Simulation summary

compound	space group	functional	intrinsic conductivity per unit relaxation time (σ/τ) at T = 900 K [×10¹⁸ per Ω m s]
BaAuSeF	#67	r2SCAN with spin–orbit coupling	8.1e-05
ordered Mg2.5Zn0.5N2	#59	r2SCAN with spin–orbit coupling	0.0016